According to r²SCAN, interstitial Pt in amorphous HfO2 (total cell charge +2, mean over cells of the lowest-energy site) (remark: a learned potential made the glass) has a Bader charge of Pt of 0.82 e and a net spin moment of 0.0 μB.
At the LDA level, a ZrSSe-GaSe heterobilayer in AbbA CbA stacking with ZrSSe uppermost, its Se atoms at the interface, Zr in the middle and S outermost (stacking sequence read from the bottom up, capital letters denote anions, lattice-matched by strain) (remark: not checked against measurements) shows an energy relative to AbbA BaC stacking of -26.39 meV per unit cell, an interlayer spacing between the facing atomic planes of 2.888 Å, an electrostatic potential step (vacuum above minus below) of -85.4 mV, an interlayer shear mode of rigid layers of 20.0 cm-1 and an interlayer breathing mode of rigid layers of 33.0 cm-1.
At the r²SCAN level, an O vacancy near the interface of a Hf0.5Zr0.5O2 and SiO2 bilayer on Si(001), Hf0.5Zr0.5O2 outermost (0.6 Å into the amorphous SiO2 from interface 2, the first interface of SiO2 with Hf0.5Zr0.5O2, at a site bonded to 2 Si) (remark: one site in one model; the carrier is trapped on other atoms nearby; not converged with the cell's size; the same calculation in HSE06 missed its lab check) shows an effective correlation energy U (charge +1) of -2.58 eV.
According to RPBE on r2SCAN geometries, migration of the Mo interstitial in VN (P-6m2, #187) (remark: not checked against measurements) has an energy of the true interstitial above the lowest form, where it takes a host atom's site of 1.31 eV.
At the r²SCAN level, migration of the Cd interstitial in Nb2N (P-31m, #162) shows a Bader charge of Cd (at the transition state) of -0.45 e, a magnetic moment of Cd (at the transition state) of 0 μB, a relaxation volume (at the transition state) of 20.0 Å³, a shortest Cd-Nb distance (at the transition state) of 2.37 Å and a shortest Cd-N distance (at the transition state) of 2.74 Å.
According to rev-vdW-DF2, the band of the Si-Si stretch of SiH3 bonded to Si (mixed with the motion of the slab's own bonds; one mode per cell) at the reacting site after the step SiH4(g) → SiH3* + H* (at the two atoms of one dimer (bare Si and bare Si)) on clean Si0.25Ge0.75(001)(2×1) (supercell cross-section 2.5 nm²) (remark: not checked against measurements; the product may have lower forms) has an infrared intensity (per cell, field normal to the surface) of 0.2 km/mol.
At the HSE06 on r2SCAN geometries level, an H atom (of a hydroxyl; nearest O at 0.972 and 2.93 Å; its O has Zn at 1.98 Å (which has 4 O), Zn at 1.98 Å (4 O), Zn at 2.15 Å (5 O)) at interstitial H (charge -1; as a hydroxyl; nearest metals Zn at 2.4 Å, Zn at 2.5 Å, Zn at 2.5 Å, Zn at 2.8 Å and Zn at 3.1 Å) in amorphous Ga-Zn-O with Ga:Zn = 1:5 (remark: such values missed their lab check, which had only other elements; a learned potential made the glass; it may ionize in a larger cell; metals trap two of the electrons, and in HSE06 such forms are almost never as stable as charge +1) shows a quadrupole coupling C_Q of ²H of 0.284 MHz and a field-gradient asymmetry η of 0.04.
According to PBEsol, W diffusion along the coincidence interface of Mo(110) with Si-terminated 3C-SiC(111) (6:5 supercell match, relative rotation 19.5°, with the strain (2.3% and 0.2%) applied to SiC) (remark: the same calculation in r2SCAN missed its lab check; an idealized interface; may depend on the cell's width) has an activation energy including any defect formation (along [-111]) of 3.43 eV, an activation energy including any defect formation (along [1-12]) of 3.43 eV, an activation energy in the easiest direction minus the bulk's of -1.05 eV and an activation energy in the easiest direction minus the bulk's, plus the segregation energy of -1.04 eV.
At the r2SCAN+rVV10 level, the etch step (*Ge)(*GeH)2GeBr + Br(g) → (*GeH)2GeBr2 + *Ge• (Br• breaking the Ge-Ge back bond) on (110) surface of germanium with one H atop every top-layer Ge atom (1.36 nm^2 surface supercell) (remark: not checked against measurements; without the halogen atom's spin-orbit coupling) shows a reaction energy (from the separated reactants to the product) of -1.19 eV.
According to PBEsol on r2SCAN geometries, solute Sc atoms in Ru (P63/mmc, #194) (remark: the same calculation in r2SCAN missed its lab check on differences between solutes) has an equilibrium activation energy of diffusion by vacancies, from its most stable site of 4.98 eV.
At the rev-vdW-DF2//r2SCAN+rVV10 level, the etch step (*O)2SiF(OH) + HF(g) + H2O(g) → (*O)2SiF2 + H2O(g) + H2O(g) (HF replacing OH, with H2O as the proton's relay) on α-quartz SiO2(0001) surface with 9.7 geminal OH groups per nm² (supercell cross-section 1.44 nm²) (remark: r2SCAN+rVV10 missed its lab check on barriers) shows an activation barrier (from the adsorbed state) of 0.85 eV, a transition-state energy (relative to the separated reactants) of -0.18 eV, a reverse barrier (from the adsorbed products) of 0.76 eV and an overall barrier (largest rise from any state to a later one, desorption included) of 1.16 eV.
At the rev-vdW-DF2 level, CH3 adsorbed on Si-terminated IrSi(011) (axes b < a < c) precovered with 2.5 CH2CHCH2 per nm² (cell cross-section 1.57 nm^2) (remark: the layer rearranges into a higher form than its reference, and a lower one may exist) shows a shortest bond from adsorbate C to surface Si of 1.91 Å and a C-H bond length within the adsorbate of 1.10 Å.
At the r²SCAN level, a Cr dopant on a La site in A-La2O3 (total spin moment of 5 μB in the -2 charge state and 4 μB in the -3 charge state) (remark: one charge is never the lowest (negative U); the spin is unsure; it has rearranged away from the named sites; one vibration describes it poorly; the host also self-traps holes; from an extrapolated curve; such barriers missed their lab check, and real ones can be far lower) shows a Marcus capture barrier (hole capture at charge -3) of 2.48 eV.
At the RPBE//rev-vdW-DF2 level, SiH4 adsorbed on Si-terminated MnP-type RhSi(011) (axes b < a < c) precovered with 4.4 PF3 per nm² (cell cross-section 1.58 nm^2) (remark: the same calculation in rev-vdW-DF2 missed its lab check on clean surfaces; an adsorbed state may be short-lived; it may split as it lands; it binds differently on the clean surface) shows a change in adsorption energy from the clean surface (positive if weaker) of -0.01 eV.
At the r2SCAN with HSE06 band edges level, a Ni dopant on a Ti site in anatase (TiO2) (remark: less sure for a partly filled d or f shell; a charge may not be stable; the carriers may be the host's own; the host's gap is unsure; this method missed its lab check) shows a transition level above valence band (+4/+3) of 0.10 eV and a transition level below conduction band (+4/+3) of 3.53 eV.
According to DD-PBE0 on HSE06 geometries, Si on Zr's site next to Ti on Zr's site in monoclinic ZrO2 (P21/c) (charge +1, spin 1/2, about C1 symmetry, nucleus: Zr with 7 O at 2.02 to 2.46 Å, 2.12 Å from the atom with the most spin) (remark: a lower, rearranged state exists) has a quadrupole coupling eQVzz/h of ⁹¹Zr of 37.7 MHz and a net spin on the atom (in its Voronoi cell) of -0.014 electrons.